Calculated properties

According to r²SCAN+rVV10, Al-doped m-ZrO2 (P21/c, 12.5% cation substitution, 3.12% of O sites vacant for charge compensation, dopants filling successive cation planes normal to the polar-phase c axis) (stress-free, Zr28Al4O62 cell) (remark: the monoclinic phase is strongly distorted) has a lattice angle β of 99.5 ° and a volume per cation site of 34.45 Å³.